Calculated properties

Crystal & Case & Theory & Remark & Result \\
\hline
the gas-phase reaction [AlCl2(OAc)]2 → 2 AlCl2(OAc) & - & a collision-limit estimate on ωB97M(2)//PBE0-D3(BJ) & not checked against measurements & log10 of an upper bound on the high-pressure rate constant in s⁻¹ at 200 °C 3.6; log10 of an upper bound on the high-pressure rate constant in s⁻¹ at 300 °C 6.3; log10 of an upper bound on the high-pressure rate constant in s⁻¹ at 400 °C 8.3 \\
gas-phase reaction Zr(SiMe3)(OMe)3 → Zr(OMe)3 + SiMe3 & - & a collision-limit estimate on ωB97M-V//PBE0-D3(BJ) & not checked against measurements & log10 of an upper bound on the high-pressure rate constant in s⁻¹ at 400 °C 0.0 \\
gas-phase reaction GaMe2(CF3) → GaMe(CF3) + Me & - & a collision-limit estimate on ωB97M(2)//PBE0-D3(BJ) & not checked against measurements & log10 of an upper bound on the high-pressure rate constant in s⁻¹ at 200 °C -18.0; log10 of an upper bound on the high-pressure rate constant in s⁻¹ at 300 °C -11.7; log10 of an upper bound on the high-pressure rate constant in s⁻¹ at 400 °C -7.2 \\
gas-phase reaction MoCl5(PH3) → MoCl5 + PH3 & - & a collision-limit estimate on ωB97M(2)//PBE0-D3(BJ) & not checked against measurements & log10 of an upper bound on the high-pressure rate constant in s⁻¹ at 200 °C 10.3; log10 of an upper bound on the high-pressure rate constant in s⁻¹ at 300 °C 11.6; log10 of an upper bound on the high-pressure rate constant in s⁻¹ at 400 °C 12.5 \\
gas-phase reaction ReMe(CO)5 → Re(CO)5 + Me & - & a collision-limit estimate on r2SCAN-D4//PBE0-D3(BJ) & not checked against measurements & log10 of an upper bound on the high-pressure rate constant in s⁻¹ at 200 °C -5.0; log10 of an upper bound on the high-pressure rate constant in s⁻¹ at 300 °C -1.0; log10 of an upper bound on the high-pressure rate constant in s⁻¹ at 400 °C 1.8 \\
gas-phase reaction Ir(C5Me5)(CO)2 → Ir(CO)2 + C5Me5 & - & a collision-limit estimate on ωB97M-V//PBE0-D3(BJ) & not checked against measurements; spin-orbit coupling is treated only roughly & log10 of an upper bound on the high-pressure rate constant in s⁻¹ at 200 °C -22.6; log10 of an upper bound on the high-pressure rate constant in s⁻¹ at 300 °C -15.3; log10 of an upper bound on the high-pressure rate constant in s⁻¹ at 400 °C -10.2 \\
gas-phase reaction La(Me-amd)3 → La(Me-amd)2 + Me-amd & Me-amd: N,N'-dimethylacetamidinato & a collision-limit estimate on ωB97M(2)//PBE0-D3(BJ) & not checked against measurements & log10 of an upper bound on the high-pressure rate constant in s⁻¹ at 200 °C -30.1; log10 of an upper bound on the high-pressure rate constant in s⁻¹ at 300 °C -21.4; log10 of an upper bound on the high-pressure rate constant in s⁻¹ at 400 °C -15.3 \\
gas-phase reaction TaCl4(OAc) → TaCl4 + OAc & - & a collision-limit estimate on CCSD(T)//PBE0-D3(BJ) & not checked against measurements; the program warned about an electronic state & log10 of an upper bound on the high-pressure rate constant in s⁻¹ at 200 °C -27.0; log10 of an upper bound on the high-pressure rate constant in s⁻¹ at 300 °C -18.8; log10 of an upper bound on the high-pressure rate constant in s⁻¹ at 400 °C -13.1 \\
gas-phase reaction Cu(acac)(PF3) → Cu(acac) + PF3 & acac: acetylacetonato & a collision-limit estimate on CCSD(T)//PBE0-D3(BJ) & not checked against measurements & log10 of an upper bound on the high-pressure rate constant in s⁻¹ at 200 °C 3.1; log10 of an upper bound on the high-pressure rate constant in s⁻¹ at 300 °C 5.7; log10 of an upper bound on the high-pressure rate constant in s⁻¹ at 400 °C 7.6 \\
gas-phase reaction Fe(Me-amd)3 → Fe(Me-amd)2 + Me-amd & Me-amd: N,N'-dimethylacetamidinato & a collision-limit estimate on ωB97M(2)//PBE0-D3(BJ) & not checked against measurements; a ground state's spin is unsure & log10 of an upper bound on the high-pressure rate constant in s⁻¹ at 200 °C -0.3 \\
gas-phase reaction In(CF3)Cl2 → In(CF3)Cl + Cl & - & a collision-limit estimate on CCSD(T)//PBE0-D3(BJ) & not checked against measurements & log10 of an upper bound on the high-pressure rate constant in s⁻¹ at 200 °C -22.6; log10 of an upper bound on the high-pressure rate constant in s⁻¹ at 300 °C -15.6; log10 of an upper bound on the high-pressure rate constant in s⁻¹ at 400 °C -10.7 \\
the gas-phase reaction AuMe3(NCMe) → AuMe3 + MeCN & NCMe: acetonitrile & a collision-limit estimate on ωB97M-V//PBE0-D3(BJ) & not checked against measurements & log10 of an upper bound on the high-pressure rate constant in s⁻¹ at 200 °C 8.6; log10 of an upper bound on the high-pressure rate constant in s⁻¹ at 300 °C 10.2; log10 of an upper bound on the high-pressure rate constant in s⁻¹ at 400 °C 11.3 \\